First-principles data

We ran r²SCAN+rVV10 on one CO molecule in hydrogenated amorphous silicon nitride (a-SiN:H, 20 at.% H, Si$_{44}$N$_{62}$H$_{26}$ supercell) (at the transition state in the bottleneck of one simulation cell, centered 1.47 Å from the nearest atom of the unperturbed glass, shortest contact C···H 1.99 Å) (remark: the glass is a bond-switching model; for the intact gas, which may also react with the glass; what the saddle joins is unconfirmed) and found that its net charge of the molecule from Bader analysis is -0.19 e, its bond length r of the molecule is 1.155 Å, its displacement of the most displaced atom of the amorphous host is 0.81 Å and its ΔE$_{strain}$ of the amorphous host is 1.18 eV. When a (11-20)-cut slab of B4 (wurtzite, P63mc) GaN with 10 cationic layers and vacuum on both sides (bare slab subjected to a biaxial strain of -2%) is calculated with one-shot HSE06 on r²SCAN+rVV10 orbitals and geometries (remark: not checked against measurements), the surface energy (mean of both faces, relative to the equally strained crystal) is 1.98 J m-2, the energy relative to the bulk wurtzite (P63mc) phase without strain is 360.3 meV per cation and the energy of the equally strained crystal that it was cut from relative to the bulk wurtzite (P63mc) phase without strain is 21.5 meV per cation. When adsorbed SiH$_3$OC(CF$_3$)(CHC(CF$_3$)(O)) on Ir(211) is calculated with optB88-vdW//rev-vdW-DF2 (remark: the same calculation in rev-vdW-DF2 missed its lab check; some starts fell apart, so it may be short-lived), the surface binding energy of the adsorbate, E$_b$ (negative if bound) is -2.72 eV and the E$_f$ vs. H$_2$O(g), CH$_4$(g), SiH$_4$(g), HF(g) and H$_2$(g) is 6.50 eV. We ran transition-state theory on HSE06-D3(BJ)//r²SCAN+rVV10 on the reaction O-[C3H9Si]* + HfCl4 → O-HfCl3* + [C3H9Si]Cl at a full inhibitor layer of (dimethylamino)trimethylsilane (bound by SiMe3(NMe2) + H* → SiC3H9* + C2H7N; 3.0 per nm²), less one molecule per cell, on hydroxylated monoclinic ZrO$_2$(-111) facet bearing 4.5 bridging OH groups per square nanometer (1.33 nm² supercell, gas pressure 10 Pa) (remark: not checked against measurements; with estimated vibrations) and found that its log10 of the net turnover frequency in s⁻¹ at 150 °C, neglecting competing reactions is -3.4, its log10 of the net turnover frequency in s⁻¹ at 250 °C, neglecting competing reactions is -0.2 and its log10 of the net turnover frequency in s⁻¹ at 350 °C, neglecting competing reactions is 1.9. When an O atom (neighbours Ga at 2.05 Å (which has 6 O), In at 2.13 Å (6 O), In at 2.15 Å (5 O), In at 2.19 Å (6 O)) in amorphous InGaZnO_x (In/Ga/Zn molar ratio 10/1/1) (pristine, quenched model 3) is calculated with r²SCAN ΔSCF (remark: not checked against measurements; a learned potential made the glass), the O 1s core-level shift (CLS) from the mean O binding energy in the pristine film is 0.37 eV. When a F substitutional on O neighboring the O vacancy in monoclinic HfO$_2$ (O sites: CN = 3 to Hf, d$_{avg}$ = 2.08 Å, and CN = 3 to Hf, d$_{avg}$ = 2.08 Å, M = 0 μB (q = +3), 1 μB (q = +2)) is calculated with DD-r²SCAN (remark: the pair isn't bound at some charges), the generalised configuration coordinate offset ΔQ between the +3 and +2 charge states is 3.68 amu^½ Å and the maximum ionic displacement between the +3 and +2 charge states is 0.23 Å. We ran RPBE//rev-vdW-DF2 on W(CO)$_4$(ads) → W(CO)$_3$(ads) + CO(ads) on W(110) (remark: this method puts whole depositions too far uphill) and found that its reaction energy E$_{rxn}$, non-interacting separate adsorbates is 0.25 eV. We ran RPBE//r²SCAN+rVV10 on the etch reaction Cu(s) + HCl(g) + PMe3(g) → CuCl(PMe3)(g) + 0.5 H2(g) of bulk Cu crystal (Fm-3m) (remark: only r2SCAN+rVV10 has a lab check's verdict) and found that its ΔE$_{overall}$ per atom removed is -0.55 eV.